With r²SCAN, we obtain for Ba₂FeTaO₆ (P4/mmm, no. 123) (under biaxial strain of -0.8% in the (001) plane) (remark: not the ground state) a lattice strain perpendicular to the (001) planes of 0.803 %.

Calculations on In4AlP3Sb2 (Imm2) with HSE06 yield a d_max from P to its first coordination shell of 2.593 angstrom.